crystal, symmetry, method, result
Gd2W2O7, I41/a, r²SCAN+U, effective density of valence states at 300 K 1.8e+20 per cm³; distance to the next valence band of its spin 0.04 eV; distance to the valence top of the other spin 2.80 eV
Cs2SnSe2S, C2/m, r²SCAN+rVV10, mean Bader charge (Cs) 0.81 e; mean Bader charge (Sn) 1.38 e; mean Bader charge (Se) -0.99 e; mean Bader charge (S) -1.01 e
C12H12Cl3N2Sb, P-1, r²SCAN+rVV10, energy above hull 190 meV/atom; cohesive energy 4.75 eV/atom; density 1.95 g/cm³; formation energy with spin-orbit coupling -0.183 eV/atom
tetragonal La2PdPt3Si4, P-4m2, r2SCAN, unscreened plasma energy of free electrons 4.36 eV; least unscreened plasma energy over polarisations 2.39 eV; lowest plasmon 15.83 eV; plasmonic quality −ε1/ε2 at 633 nm 0.08; sunlight absorbed by an opaque piece 44 %; daylight through a 10 nm film 38 %
Ba2Zn3Al5, P-4m2, r2SCAN, calculated band gap 0.00 eV
Sr3ScAs3, Pnma, r²SCAN+rVV10, gap slope with pressure -13.5 meV/GPa; calculated gap slope with log volume 0.58 eV; calculated least direct gap slope with log volume 1.10 eV; hydrostatic bulk modulus 42.8 GPa
orthorhombic Li2Tl, Cmcm, r2SCAN, bulk modulus 28 GPa
Ag2ZnAlF7 weberite, -, r2SCAN, density 5.28 g/cm³
tetragonal MoSb, P4/nmm, r²SCAN+rVV10, field gradient Vzz (Mo) -0.77 ×10²¹ V/m²; field gradient's asymmetry (Mo) 0.00; quadrupole coupling size (Mo) 0.407 MHz; highest NQR line (Mo) 0.122 MHz; field gradient Vzz (Sb) -14.7 ×10²¹ V/m²; field gradient's asymmetry (Sb) 0.00
triclinic C14H10O4N2, P-1, r²SCAN+rVV10, formation energy -0.24 eV/atom
tetragonal CsEuI3, P4/mbm, HSE06, calculated band gap 3.50 eV
triclinic Mg2MnVO6, P1, r²SCAN+U, site moments (Mn) 3.21 μB; site moments (V) 0.20 μB
hexagonal Y2Co3Al14, P6_3/mmc, r2SCAN, mean Bader charge (Y) 1.53 e; mean Bader charge (Co) -4.04 e; mean Bader charge (Al) 0.65 e
monoclinic C7H3AgN2O2S, P2_1/c, HSE06, calculated least direct gap 3.03 eV; calculated band gap with spin-orbit coupling 2.98 eV
tetragonal YMo2Ge2C, P4/mmm, r2SCAN, plasma frequency 3.71 eV; rms Fermi velocity 4.13 ×10⁵ m/s; resistivity times mean free path 16.1 ×10⁻¹⁶ Ω m²; lowest plasma frequency 3.41 eV; highest plasma frequency 3.85 eV; resistivity times mean free path along best axis 15.4 ×10⁻¹⁶ Ω m²
CaZn2GaAl, Imm2, r2SCAN, field gradient Vzz (Ca) 1.18 ×10²¹ V/m²; field gradient's asymmetry (Ca) 0.03; quadrupole coupling size (Ca) 1.16 MHz; highest NQR line (Ca) 0.249 MHz; field gradient Vzz (Ga) 2.48 ×10²¹ V/m²; field gradient's asymmetry (Ga) 0.48